DFT results

Formula  Symmetry  Theory  Elastic stiffness constant C44 [GPa]  Poisson's ratio (Voigt–Reuss–Hill average)  Longitudinal sound speed in the polycrystalline material [km/s]  Aggregate shear-wave velocity VS [km/s]  Debye temperature from elastic constants [K]
Mg4SSe2Te  P-4m2, tetragonal  PET-MAD-S 1.6 (machine-learned potential)  25.48  0.329  4.705  2.376  264.2